HSE06 predicts that MgTiZnGa (space group Pmmm, orthorhombic) has a formation energy of -0.3 eV/atom.
PBEsol predicts that Na2SnZrSeS3 (space group Pm, monoclinic) has a formation energy of -1.2 eV/atom.